Calculated properties

Q: What does DFT-PBE give for zinc-blende Si0.5Ge0.5 (-1.5% isotropic strain within the (001) plane)?
A: The energy relative to the unstrained cell is 4.628 meV/atom and the mean in-plane stress, positive in tension is -2.292 GPa.